DFT results

* pyrochlore Ca₂Ir₂O₇: r2SCAN+rVV10 mean atomic volume 11.9 Å³ per atom